With r²SCAN+rVV10, we obtain for C$_{12}$H$_{14}$Br$_{2}$N$_{2}$Zn [#15] a conduction-band effective mass of 3.50 m₀.